Computed values

[DFT-r2SCAN] NiAl (nickel monoaluminide) (Pm-3m, #221), in biaxial tension in (110), equal strains in the plane, free along its normal: length of the most stretched Ni–Al bond at 10% biaxial strain = 2.725 Å, length of the most stretched Ni–Al bond at 12% biaxial strain = 2.774 Å, length of the most stretched Ni–Al bond at 13% biaxial strain = 2.799 Å, length of the most stretched Ni–Al bond at 14% biaxial strain = 2.824 Å